Simulation summary

the gas-phase ion-pair formation e⁻ + Co(CO)(NO)(py) → Co(CO)(py)⁺ + NO⁻ + e⁻ (py: pyridine) was studied in B2GP-PLYP-D3(BJ)//ωB97X-D3(BJ) (remark: not checked against measurements), where its 0 K thermochemical limit for the reaction equals 6.27 eV.

Within r²SCAN-D4/SMD//B3LYP-D4, the SiH(SiH<sub>3</sub>)<sub>2</sub>-SiH<sub>3</sub> + HO<sub>2</sub>⁻ reaction in water (Si–Si bond oxidation, silicon cluster model) (with 4 extra water molecules treated explicitly, 1 mol L⁻¹ etchant, oxidation via a multistep mechanism) (remark: this method missed its lab check) is found to have a Gibbs free energy of association of the separated reactants into the reactant complex at 25 °C of 30.5 kJ/mol, a first transition-state free energy referenced to the reactants at infinite separation (silicon–oxygen bond formation, 25 °C) of 35.3 kJ/mol, a Gibbs free energy of the intermediate (bond intact) relative to the separated reactants at 25 °C of 21.0 kJ/mol, a relative Gibbs energy of TS2 at 25 °C (forming Si-O, breaking Si-Si and O-O, transferring H, separated reactants = 0) of 16.1 kJ/mol and a relative Gibbs energy of the post-reaction complex (25 °C, separated reactants as zero) of -469.8 kJ/mol.

A Zn atom (bonded to 4 O; 3.76 Å from the defect) at an O vacancy holding one H (charge -1; as H on metal; the missing O was bonded to 3 Ga; nearest metals Ga at 1.7 Å, Ga at 2.0 Å, Ga at 2.2 Å, Ga at 3.0 Å and Zn at 3.3 Å) in a-InGaZnO<sub>4</sub> (cooling rate 3 K/ps) was studied in r2SCAN meta-GGA (remark: such values missed their lab check; a learned potential made the glass; metals trap two of the electrons, and in HSE06 such forms are almost never as stable as charge +1), where its ⁶⁷Zn NQCC (C_Q) equals 13.6 MHz and its η<sub>Q</sub> equals 0.80.

Within DFT (PBEsol), wurtzite Al<sub>0.75</sub>Sc<sub>0.25</sub>N doped with Si (6.25% of cation sites), charge-compensated by cation vacancies (2.08% of cation sites) ((0001)-oriented film at -2% epitaxial strain, biaxial, one Al<sub>32</sub>Sc<sub>12</sub>Si<sub>3</sub>N<sub>48</sub> special quasirandom structure, uniform switching through the hexagonal layered (h-BN-type) phase) (remark: the same calculation in r2SCAN+rVV10 missed its lab check; real films switch at far lower fields) is found to have a forward-switching intrinsic E<sub>c</sub>, from the steepest gradient of the energy–polarization path of 31.5 MV/cm and an intrinsic E<sub>c</sub> from the steepest slope of the path (backward) of 32.6 MV/cm.